Formula; Space group; System; Theory; Result; measured
molybdenum mononitride(10-10) surface; P6_3/mmc; -; DFT-PBEsol; workfunction 4.87 eV; MoN (phase not stated): work function = 5.33 eV (capacitor top electrode material)
perovskite YGaO3; -; Ga_i; r2SCAN, against HSE06's band edges; deepest defect level measured from the nearest band edge 2.04 eV; -
Sr2PH; R-3m; -; r2SCAN+rVV10; magnetization M 0.00 μ_B/atom; -
In2SeS; P3m1; -; DFT-HSE06; "theoretical smallest direct band-gap energy E_g,dir 2.02 eV; theoretical band gap including spin-orbit coupling 1.03 eV"; -